Calculated properties

Compound & Symmetry & System & Method & Remark & ¹⁸³W hyperfine tensor principal value of smallest magnitude [MHz] & Intermediate-magnitude principal value of A(¹⁸³W) [MHz] & Largest-magnitude principal value of the ¹⁸³W hyperfine tensor [MHz] \\
\hline
m-hafnia & - & W-Ca pair (W$_{\mathrm{Hf}}$–Ca$_{\mathrm{Hf}}$), charge +1, spin 1/2, about C1 symmetry, nucleus: W with 7 O at 1.81 to 2.30 Å, part of the defect, 3.76 Å from the atom with the most spin & HSE06 & transition-metal guests' couplings missed their lab check; this charge is never the stable one; the PAW potential made test molecules' isotropic parts too large; the isotropic part lacks core polarization; in a test radical the isotropic part was over 25% off the all-electron value & -0.22 & -0.34 & -0.47 \\
HfZrO$_{4}$ (HZO) & Pc, #7 & vacancy-W pair (V$_{\mathrm{Zr}}$–W$_{\mathrm{Hf}}$), polar orthorhombic phase, Hf and Zr in alternate (001) planes, charge -3, spin 1/2, about C1 symmetry, nucleus: W with 7 O at 1.77 to 2.50 Å, part of the defect and with the most spin & HSE06 & transition-metal guests' couplings missed their lab check; much of the isotropic part may be the PAW potential's error; the PAW potential made test molecules' isotropic parts too large; the orbital term is left out, and may be large; the isotropic part lacks core polarization; in a test radical the isotropic part was over 25% off the all-electron value & -122 & -137 & -229 \\